initially bare Ge(100), with buckled dimers (p(2×2)), after adsorbing 1.6 S per nm², removal of one surface atom as GeS(g), 1.28 nm² cell
functional: rev-vdW-DF2//r2SCAN+rVV10
remark: not checked against measurements; a rebuilt layer, which a real surface needn't reach; an upper bound
removal energy (at the easiest site found, with any ligands taken from the surface): 1.66 eV